Calculated properties

Compound; System; Theory; Remark; Result
thermal atomic layer deposition of Ni2Al3 from Ni(CH2CHCH2)2 followed by AlH(CH3)2 on the Al-terminated Ni2Al3(10-11) surface; doses: 10 Pa for 2 s then 100 Pa for 10 s, with 5 s purges; a mean-field microkinetic model on RPBE//rev-vdW-DF2 (worse than guessing on published processes); "this model missed its lab check; growth from the precursor alone may be false; the precursor already loosens a ligand as it lands; the model has no sink for the precursor's carbon, so any that stays limits growth; the cycles deposit an excess of the co-reactant's metal, with solid C favoured; the co-reactant alone keeps depositing its own metal"; "net Al growth per cycle (400 °C) 8500 atoms/nm²; net Ni growth per cycle (400 °C) 0.023 atoms/nm²"
thermal ALD of CuAl on Al/Cu-terminated η2-CuAl(001) (axes b < c < a) from Cu(hfac)(cod), then Al(CH3)3, then H2; doses: 10 Pa for 2 s then 100 Pa for 10 s then 100 Pa for 10 s, with 5 s purges, cod: 1,5-cyclooctadiene, hfac: hexafluoroacetylacetonate; a mean-field microkinetic model on RPBE//rev-vdW-DF2 (worse than guessing on published processes); "this model missed its lab check; the precursor already loosens a ligand as it lands; the model has no sink for the precursor's carbon, so any that stays limits growth; saturation is unsure, as dense layers rebuild the surface; no growth of CuAl, with solid Al2O3 favoured; that may be false, as this functional puts deposition too far uphill; the co-reactant alone keeps depositing its own metal"; "net Al growth per cycle (300 °C) 0.28 atoms/nm²; net Cu growth per cycle (300 °C) 0.00 atoms/nm²"
thermal ALD of NiAl on Al/Ni-terminated NiAl(110) from Ni(dmap)2, then AlI3, then H2; doses: 10 Pa for 2 s then 100 Pa for 10 s then 100 Pa for 10 s, with 5 s purges, dmap: 1-dimethylamino-2-propoxide; a mean-field microkinetic model on rev-vdW-DF2 (worse than guessing on published processes); "this model missed its lab check; growth from the precursor alone may be false; the model has no sink for the precursor's carbon, so any that stays limits growth; saturation is unsure, as dense layers rebuild the surface; by-products leave only because the model's crowding weakens their binding; self-limited growth, off the film's composition, with solid Al2O3 favoured; not yet steady; growth that counts as self-limited may still rise with the dose"; "net Al growth per cycle (300 °C) 1.6 atoms/nm²; net Ni growth per cycle (300 °C) 2.6 atoms/nm²"